Calculated properties

## In5Al2Sb3As4 (R3m)
r2SCAN0 results
calculated band gap: 0.81 eV

## orthorhombic Ti3Ag2NiGaAl2 (Amm2, no. 38)
HSE12s results
calculated band gap: 0.00 eV

## rhombohedral SrAuO2 (R-3m, no. 166)
DFT-HSE06 results
calculated band gap: 0.00 eV

## cubic ScNi4Au (F-43m, no. 216)
r2SCAN+SOC results
calculated band gap: 0.00 eV

## wurtzite ZnSe (P6_3mc, no. 186), ε_biax = -1.5% in the (10-10) plane
DFT-HSE06 results
calculated band gap: 2.52 eV
lab value: unstrained ZnSe (wurtzite, P63mc): band gap = 2.83 eV (300 K, direct)

## SiN2 (Pa-3), +2.4% biaxial strain in the (001) plane, other dimensions held
DFT-HSE06 results
calculated band gap: 6.37 eV

## Ti4MoCu3 (P4/mmm), on the lattice of Ti4MoRu3
HSE12s results
calculated band gap: 0.00 eV

## W8SiGe3 (P422)
DFT (LDA) results
calculated band gap: 0.00 eV

## BeSO4 (I-4), at 1.5 GPa
GW (G0W0@PBEsol) results
calculated band gap: 10.39 eV

## tetragonal MgNi2Al (P4/mmm, no. 123), uniaxial [110] strain of +2.25%
DFT-HSE06 results
calculated band gap: 0.00 eV

## orthorhombic YGaAl3N5 (Imm2, no. 44)
DFT (LDA) results
calculated band gap: 2.06 eV

## orthorhombic RbO2Cl (Cmcm, no. 63), shear strain of +5.4% between the [001] and [100] directions
DFT-HSE06 results
calculated band gap: 4.30 eV

## Ba2TiSnO6 (Fm-3m)
HISS results
calculated band gap: 5.31 eV

## Mg4SeTe3 (I-42m)
DFT-HSE06 results
calculated band gap: 3.09 eV

## orthorhombic Ti5Ga (Cmmm, no. 65), uniaxial [001] strain of +3%
DFT-HSE06 results
calculated band gap: 0.00 eV

## Na3Ba3P2Sb (P-62m)
M06-HF results
calculated band gap: 5.36 eV